1. S3SbSc (#62): r²SCAN+rVV10 mass per unit volume 3.80 g cm⁻³, crystal binding energy relative to isolated atoms 4.51 eV/atom
2. WAlCN (P63mc): DFT (r2SCAN) mass per unit volume 10.48 g cm⁻³, energy relative to the most stable decomposition products 355 meV/atom, crystal binding energy relative to isolated atoms 6.54 eV/atom
3. AlMn3Ta2 (#166): DFT (r2SCAN) mass per unit volume 10.65 g cm⁻³, energy relative to the most stable decomposition products 7 meV/atom, crystal binding energy relative to isolated atoms 5.05 eV/atom, density of states at the Fermi energy 0.51 per eV per atom
4. Ge2N4Ti (#166): DFT (r2SCAN) mass per unit volume 5.15 g cm⁻³, energy relative to the most stable decomposition products 67 meV/atom, crystal binding energy relative to isolated atoms 5.12 eV/atom